Ba2GaSb2 (C2/m) | r2SCAN+rVV10 | maximum ρλ over the transport axes 131 ×10⁻¹⁶ Ω m²
WScN3 (P21/m) | GW (G₀W₀@r2SCAN) | computed direct band gap 2.85 eV | quasi-particle pole strength at the valence band top 0.75 | Z factor at the conduction band edge 0.77 | computed band-gap energy (incl. SOC) 2.67 eV | computed E_g^dir (with SOC) 2.85 eV